Calculations on Ca3SO5 (Imm2) with r²SCAN (remark: doubtful: the cell and its end members may not have kept one structure) yield a CaO₂–CaS₂ mixing energy (Immm endmembers as reference) of -25.11 meV atom⁻¹.